{"compound": "C8H12Cu2O8P2", "space_group": "P21/c", "system": "(011) surface, ending in half a plane of H over 3 H, from the bulk band edges", "method": "r2SCAN+rVV10", "electron affinity [eV]": 4.7}
{"compound": "Ba4InIr3O12", "space_group": "C2/m, No. 12", "system": "(20-1) surface, terminated by a half layer of In, with Ba beneath", "method": "r2SCAN", "moment within spheres of topmost atoms (Ir) [μB]": 0.74}
{"compound": "Ru6ZnSi5", "space_group": "Immm, No. 71", "system": "(011) surface, Ru-terminated, with Si and Ru beneath", "method": "r2SCAN", "work function [eV]": 4.2}
{"compound": "rhombohedral silver bismuth diselenide", "space_group": "R-3m, No. 166", "system": "Bi on the Ag site (Bi(Ag)), Δμ at the growth limit of lowest defect ΔH_f", "method": "r2SCAN with HSE06 band edges", "remark": "further charges may be stable", "formation energy with Fermi level at valence band top (charge +2) [eV]": -0.43, "formation energy with Fermi level at valence band top (charge +1) [eV]": 0.29, "formation energy with Fermi level at valence band top (charge 0) [eV]": 1.01}
{"compound": "Te2O5 (tellurium pentoxide)", "space_group": "P2_1, No. 4", "system": "Te monovacancy (V(Te))", "method": "DD-RSH-CAM", "remark": "further charges may be stable", "transition level above valence band (+2/+1) [eV]": 2.44, "transition level below conduction band (+2/+1) [eV]": 1.83, "transition level above valence band (+1/0) [eV]": 2.59, "transition level below conduction band (+1/0) [eV]": 1.68, "transition level above valence band (0/-1) [eV]": 2.66, "transition level below conduction band (0/-1) [eV]": 1.62}
{"compound": "H2TeO4 (metatelluric acid)", "space_group": "P2_1/c, No. 14", "method": "r2SCAN+rVV10", "exfoliation energy [meV/Å²]": 27.7, "exfoliation energy [meV/atom]": 50, "layer ionisation energy [eV]": 7.91, "layer electron affinity [eV]": 4.86}
{"compound": "La3GaO6", "space_group": "Cmc2_1, No. 36", "system": "La interstitial (La(i))", "method": "r2SCAN with HSE06 band edges", "zero phonon line (electron capture at charge +2) [eV]": 2.99, "relaxation energy (electron capture at charge +2) [eV]": 1.04, "mean phonon energy (electron capture at charge +2) [meV]": 53, "lower bound on the Huang Rhys factor (electron capture at charge +2)": 19.5, "classical barrier to nonradiative capture (electron capture at charge +2) [eV]": 0.91, "emission peak if radiative (electron capture at charge +2) [eV]": 1.95}
{"compound": "CsTmS2", "space_group": "R-3m", "system": "interstitial Cs, in the growth that favours it most", "method": "r2SCAN+rVV10 with HSE06 band edges", "formation energy with Fermi level in mid gap [eV]": 2.53}